DFT results

Q: What does r2SCAN on HSE06 geometries give for a C atom occupying an O lattice site in wurtzite zinc(II) oxide (P63mc, no. 186) (charge -1, spin 1/2, about C1 symmetry, nucleus: Zn with 1 C at 1.96 Å and 3 O at 1.98 to 2.03 Å, 1.96 Å from the atom with the most spin)?
A: The C_Q(⁶⁷Zn) is -14.2 MHz and the N↑ − N↓ in the atom's Voronoi cell is 0.069 electrons.

Q: What does r2SCAN+rVV10 give for polar orthorhombic (Pca21) HfO2 with Ba on 6.25% of the cation sites and Mo on 6.25% of the cation sites (stress-free, one quasi-random Hf28Ba2Mo2O64 cell)?
A: The ECN of O is 3.1 and the average bond length l_av of O is 2.111 Å.

Q: What does HSE06 hybrid DFT give for polar orthorhombic ZrO2 doped with 6.25% La (cation-site basis) with both compensating (1.56%) and uncompensated (3.12%) vacancies on the O sites (cell and ions relaxed to zero stress, single Zr30La2O61 SQS cell, single-domain state, 1 along the long axis, 3 along P measured from the fluorite phase) (remark: not checked against measurements)?
A: The piezoelectric modulus e33 is -1.54 C/m², the piezoelectric modulus e31 is -1.73 C/m², the piezoelectric modulus e32 is -1.73 C/m², the piezoelectric modulus e15 is -0.28 C/m² and the piezoelectric modulus e24 is 0.53 C/m².

Task: estimate the HSE06 hybrid DFT result for wurtzite GaN co-doped with Zn (12.5% of cation sites) and W (4.17% of cation sites) (stress-free, Ga40Zn6W2N48 SQS supercell, one configuration, monodomain) (remark: not checked against measurements).
Answer: C11 331 GPa, C12 128 GPa, C13 95 GPa, C33 342 GPa and C44 88 GPa

Task: estimate the HSE06 on r2SCAN geometries result for an O atom (neighbours Ga at 1.80 Å (which has 4 O), In at 2.16 Å (5 O), In at 2.18 Å (6 O); 3.27 Å from the defect) at an O vacancy (charge +1; the missing O was bonded to 3 In and 1 Zn; nearest metals Zn at 1.9 Å, In at 2.1 Å, In at 2.2 Å, In at 2.8 Å and Zn at 3.0 Å) in a-InGaZnO (In:Ga:Zn = 5:1:3) (remark: a learned potential made the glass; it may ionize in a larger cell; this form is never the stable one in HSE06).
Answer: s contribution to the local spin moment in the PAW sphere 0.008 electrons and spin-up minus spin-down p occupancy of the atom's PAW sphere 0.035 electrons

Q: What does rev-vdW-DF2 give for MoO2Br(ads) → MoOBr(ads) + O(ads) on Si-terminated Mo3Si(110) (remark: this method puts whole depositions too far uphill)?
A: The energy change of the surface reaction, each species adsorbed on its own is 0.16 eV.

Task: estimate the transition-state theory on rev-vdW-DF2//r2SCAN+rVV10 result for 1,3-diisopropylimidazol-2-ylidene adsorbed on clean Ru(0001) (1.01 nm² periodic slab, gas held at 10 Pa) (remark: this method missed its lab check on desorption; crowded by its periodic images).
Answer: lg θ_eq for molecular adsorption at 250 °C, with no reactions considered 0.0

Q: What does transition-state theory with Eckart tunneling on PBE0-D3(BJ)//ωB97X-D3(BJ) give for the gas-phase addition MoOCl4 + N2H4 → Mo(NH2NH)(OH)Cl4 (remark: not checked against measurements; may be far slower at low pressure)?
A: The log10 k_HPL at 100 °C (k in cm³/molecule/s) is -19.9, the log10 k_HPL at 200 °C (k in cm³/molecule/s) is -19.0, the log10 k_HPL at 300 °C (k in cm³/molecule/s) is -18.4 and the log10 k_HPL at 400 °C (k in cm³/molecule/s) is -17.8.